First-principles data

## zero-bias (short-circuit) capacitor with W(110) contacts on both sides of a P21/c HfO₂(001) layer, 8 cation planes thick, clamped to the polar phase's lattice, twofold axis a along the polar phase's long axis, bcc W strained to fit the film, abrupt single-domain model
RPBE on r2SCAN+rVV10 geometries results
remark: not checked against measurements
relative energy (same capacitor with a polar film = 0): -56 meV per formula unit
part of the energy relative to the polar capacitor that comes from the two interfaces and the field: 0.20 J/m²

## monoclinic (P21/c) HfO2 with Si on 6.25% of the cation sites, with the dopants filling adjacent cation planes in turn, normal to the polar phase's c axis, stress-free, Hf30Si2O64 cell
LDA results
remark: not checked against measurements
theoretical electronic band gap (counting any defect levels): 3.80 eV

## amorphous In-Ga-Zn oxide (In:Ga:Zn = 4:2:3), Ga atom (bonded to 5 O; to 4 O without the defect; 3.52 Å from the defect) at an O vacancy holding two H (charge +2; as one H on metal and a hydroxyl; the missing O was bonded to 4 In; nearest metals In at 2.1 Å, In at 2.3 Å, In at 2.6 Å, In at 2.6 Å and In at 3.3 Å)
r²SCAN results
remark: not checked against measurements; a learned potential made the glass; without the cell's charged background, about 0.2 eV higher per unit of positive charge; with the core hole its sign may differ
initial-state contribution to the Ga 1s binding energy shift from the average over Ga atoms in the defect-free film: 0.16 eV
Ga 1s BE shift (initial state only, same atom, defective minus pristine): 0.11 eV

## amorphous mixed oxide of indium, gallium and zinc in the atomic proportions 1:3:2, O atom (neighbours Ga at 1.82 Å (which has 4 O), Zn at 1.97 Å (4 O), In at 2.09 Å (5 O)), quenched structure 2, no defects, broadening of 1 eV, energy axis shifted so the ZnO peak matches experiment
r2SCAN with half a core hole results
remark: such values missed their lab check; a learned potential made the glass
leading-edge position of the O K-edge XAS at σ_abs = 0.25 Mb: 531.99 eV
spectral centroid Ec of the oxygen K-edge absorption in the range 528 to 548 eV: 539.04 eV
X-ray absorption peak energy Ep (O K edge, 1st of 3 peaks): 536.2 eV
E_peak (O K-edge XAS, 2nd of 3 peaks): 538.8 eV
position of the 3rd of 3 oxygen K-edge X-ray absorption peaks: 545.5 eV

## LiNi2Sn (Fm-3m)
TASK results
remark: not checked against measurements; the lattice has imaginary phonons at 295 K in one or more functionals
ballistic conductance per unit area across the (001) plane: 1.00 ×10¹⁵ S/m²
ballistic conductance per unit area across the (110) plane: 1.02 ×10¹⁵ S/m²
ballistic conductance per unit area across the (111) plane: 1.05 ×10¹⁵ S/m²
mean ballistic G/A, averaged over all planes: 1.02 ×10¹⁵ S/m²

## wurtzite AlN with B on 4.17% of the cation sites and Y on 4.17% of the cation sites, stress-free, one quasi-random Al44B2Y2N48 cell
PBEsol results
remark: the same calculation in HSE06 missed its lab check
theoretical electronic band gap (counting any defect levels): 3.89 eV

## hexagonal molybdenum(IV) telluride, As_Te
HSE06 results
remark: may be too deep; not checked against measurements
acceptor level (−/0) above Ev: 0.27 eV
acceptor level (−/0) below Ec: 0.94 eV

## Cl/Si(100)-(2×1) with Cl-Si-Si-Cl dimers, etch step (*Si)2(*SiCl)Si• + SF6(g) → (*Si)2(*SiCl)SiF + SF5(g) (the dangling bond taking F from SF6), simulation cell of 1.18 nm²
r2SCAN+rVV10 results
remark: its k-points omit Γ, so the gap may be too wide
slab HOMO energy vs. vacuum before the reaction step: -6.07 eV
slab conduction band minimum (CBM) including surface states, relative to vacuum, before reaction: -4.94 eV
position of the slab's highest occupied electronic level after the step and loss of any gaseous product (vacuum level set to zero): -6.27 eV

## β-Si₃N₄(0001) at a coverage of 6.0 F nm⁻² plus 6.0 NH nm⁻², ligand transfer F* + BCl3 → Cl* + BFCl2, which hands Cl to a top Si atom (originally bonded to 3 N and 1 F), surface area of 1.50 nm² per cell
HSE06-D3(BJ)//r2SCAN+rVV10 results
remark: not checked against measurements
pre-reaction adsorption energy, negative for a bound state: -0.42 eV
reaction energy ΔE = E(separated products) − E(separated reactants): -0.06 eV
energy of the adsorbed products relative to the separated reactants, before desorption: -0.33 eV
reaction energy of the product desorption step: 0.27 eV

## neutral loss of CO on electron ionization of gaseous FeCl₂(CO)₃ (products: FeCl₂(CO)₂⁺ + CO + 2 e⁻)
PBE0-D3(BJ)//ωB97X-D3(BJ) results
remark: not checked against measurements; a ground state's spin is unsure
minimum energy thermochemically required for the reaction at 0 K: 9.15 eV

## gaseous TaBr2, name: tantalum dibromide
ωB97X-D3(BJ) results
remark: a ground state's spin is unsure
Ta–Br distance (center to ligand): 2.435 angstrom
Br–Ta–Br valence angle: 180 deg

## the reaction Al(Me-amd)(C2H5)2* → Al(Me-amd)(C2H5)* + C2H5* on Al/Sc-terminated Al3Sc(111), Me-amd: N,N'-dimethylacetamidinate
harmonic transition-state theory on rev-vdW-DF2 results
remark: this method missed its lab check on barriers
log10 of the forward rate coefficient in s⁻¹ at 200 °C: 6.9
log10 of the forward rate coefficient in s⁻¹ at 300 °C: 7.9
log10 of the forward rate coefficient in s⁻¹ at 400 °C: 8.6
common logarithm of the rate constant of the back reaction in s⁻¹ per site, at 300 °C and unit coverages: 4.2
log₁₀ of the surface reaction probability per collision from the gas phase at 300 °C: -1.0

## methanol on the bare MgO(100) surface, associative (non-dissociative) adsorption at 0.71 nm⁻²
r2SCAN+rVV10 results
net charge of the adsorbed species by Bader partitioning: -0.08 e
vacuum level shift ΔE_vac due to adsorption: -0.08 eV

## an adatom of H on free-standing monolayer PdSe2 (pentagonal)
HSE06 results
remark: not checked against measurements
binding energy of the free neutral atom to the sheet (positive if bound): 1.17 eV

## perovskite SrTiO3 with 1 Ta for Ti and 1 N for O in 8 formula units, lowest arrangement found, stress-free, space group P1, pseudocubic axes a ≤ b ≤ c
PBEsol results
remark: not checked against measurements; omits the quantum motion that keeps real SrTiO3 non-polar; includes local shifts around the defects
avg. Ti polar shift ∥ a: 0.037 angstrom
avg. Ti polar shift ∥ b: 0.046 angstrom
mean polar off-centring of titanium along the c axis: 0.070 angstrom

## CH₂CH* → CH₂* + CH* on Si-terminated tetragonal MoSi₂(112)
r2SCAN+rVV10//rev-vdW-DF2 results
remark: the same calculation in rev-vdW-DF2 missed its lab check; the surface itself rearranges
activation energy from the adsorbed reactant: 0.62 eV